Formula  Space group  Case  Functional  Remark  Result
rhombohedral TiVN2  R-3m  -  revTPSS  -  density of states within about 0.2 eV of the Fermi level 0.566 states/eV per atom
tetragonal CdMoIr2  P4/mmm  -  PET-MAD-S 1.6 (machine-learned potential)  without LO-TO splitting  highest zone-center phonon 200 cm-1
Sr5PbSe6  P-31m  -  r²SCAN0  -  theoretical band gap 3.93 eV
trigonal Li2TeCl6  P-31m  P-31m-type order, 33% pairs of dissimilar atoms  r2SCAN  doubtful: it includes the strain energy of another functional's geometry  formation energy -0.91 eV/atom
monoclinic Mg8Cu5AuGe2  C2/m  at 4 GPa  r2SCAN  -  longest distance from Au to its first shell of neighbours 2.728 Å; change in volume -4.734 %
Hf2VS2Se4  Cm  +2% biaxial strain in the (001) plane, other dimensions held  vdW-DF2  -  spin polarisation near the Fermi level 82.73 %; largest spin moment on one atom 1.214 μB
orthorhombic CoAlGe  Pnma  -  PBEsol  -  density of states within about 0.4 eV of the Fermi level 0.534 states/eV per atom
rhombohedral HfHgS2  R-3m  -  r2SCAN  -  electron effective mass 0.39 m_e